Ca2Ga2O5 [Ima2]
functional: r2SCAN
density: 4.58 g/cm³
cohesive energy: 5.30 eV/atom

Cu2ZnSiO4 [Pmn21], no spin
functional: r2SCAN
density: 5.35 g/cm³
cohesive energy: 4.76 eV/atom

CoNi2B [Pnma, orthorhombic]
functional: r2SCAN
density: 8.40 g/cm³
energy above competing phases: 55 meV/atom
cohesive energy: 5.22 eV/atom
states at Fermi level: 0.64 per eV per atom

WIn31Sn16S16 [P2, monoclinic]
functional: r²SCAN+rVV10
density: 5.28 g/cm³
energy above competing phases: 132 meV/atom
cohesive energy: 3.28 eV/atom
states at Fermi level: 0.01 per eV per atom